We ran r2SCAN-D4//ωB97X-D3(BJ) on the gas-phase dissociative ionization e⁻ + ScOBr → ScBr + O⁺ + 2 e⁻ (remark: not checked against measurements; a ground state's spin is unsure) and found that its 0 K thermochemical threshold energy is 20.92 eV.

We ran B2GP-PLYP-D3(BJ)//ωB97X-D3(BJ) on the gas-phase ion-pair formation e⁻ + TiF4(NHMe2) → TiF3(NHMe2)⁺ + F⁻ + e⁻ (remark: not checked against measurements) and found that its 0 K thermochemical threshold energy is 8.83 eV.

When the dissociative attachment process e + HfCl3(NC4H8) → Cl⁻ + HfCl2(NC4H8) in the gas phase (ligand: pyrrolidino) is calculated with PBE0-D3(BJ)//ωB97X-D3(BJ) (remark: not checked against measurements), the 0 K thermochemical threshold energy is 1.74 eV.

We ran r2SCAN-D4//ωB97X-D3(BJ) on the gas-phase dissociative ionization e⁻ + AlCl2(OEt) → AlCl2⁺ + OEt + 2 e⁻ (remark: not checked against measurements; a structure keeps a stray imaginary mode) and found that its 0 K thermochemical threshold energy is 12.48 eV.

We ran ωB97M-V//ωB97X-D3(BJ) on the gas-phase dissociative ionization e⁻ + GaMe(OiPr) → GaMe + OiPr⁺ (rearranged) + 2 e⁻ (remark: not checked against measurements) and found that its 0 K thermochemical threshold energy is 7.83 eV.

We ran r2SCAN-D4//ωB97X-D3(BJ) on the reaction SeO2(OH)2(g) + e⁻ → SeO2(OH)⁻(g) + OH(g) (remark: not checked against measurements) and found that its 0 K thermochemical threshold energy is -1.07 eV.

When the gas-phase electron-impact dissociative ionization CF3I + e⁻ → F⁺ + CF2I + 2e⁻ is calculated with PBE0-D3(BJ)//ωB97X-D3(BJ), the 0 K thermochemical threshold energy is 22.41 eV.

When the gas-phase dissociative electron attachment e⁻ + SbCl2(NCO) → SbCl2 + NCO⁻ is calculated with ωB97M-V//ωB97X-D3(BJ) (remark: not checked against measurements), the 0 K thermochemical threshold energy is -0.17 eV.

When the gas-phase dissociative ionization e⁻ + SnCl4(OMe2) → SnCl4⁺ + Me2O + 2 e⁻ is calculated with B2GP-PLYP-D3(BJ)//ωB97X-D3(BJ) (remark: not checked against measurements), the 0 K thermochemical threshold energy is 11.66 eV.

When the gas-phase dissociative ionization e⁻ + HfCp(NMe2)2 → HfCp(NMe2) + NMe2⁺ + 2 e⁻ is calculated with PBE0-D3(BJ)//ωB97X-D3(BJ) (remark: not checked against measurements; a ground state's spin is unsure; the ion is taken intact, though it has a lower isomer), the 0 K thermochemical threshold energy is 12.58 eV.

When the gas-phase dissociative electron attachment e⁻ + Ru(acac)(cod) → Ru(cod)⁻ + acac (acac: acetylacetonato, cod: 1,5-cyclooctadiene) is calculated with B2GP-PLYP-D3(BJ)//ωB97X-D3(BJ) (remark: not checked against measurements), the 0 K thermochemical threshold energy is 4.07 eV.

When the gas-phase dissociative ionization e⁻ + AcOMe → CH3OC(O)CH2 + H⁺ + 2 e⁻ (parent molecule: methyl acetate) is calculated with B2GP-PLYP-D3(BJ)//ωB97X-D3(BJ) (remark: this method's mean absolute error is over its lab check's limit), the 0 K thermochemical threshold energy is 17.69 eV.